[PBEsol] monoclinic HfSnGeSiO₈ (space group P2), 2 + 2 superlattice: average bond length from Sn to its 4 closest atoms = 2.110 Å, average bond length from Hf to its 4 closest atoms = 2.104 Å
[PBEsol] triclinic Ge₂SnSiO₈ (space group P1), 1 + 1 superlattice: average bond length from Sn to its 4 closest atoms = 1.951 Å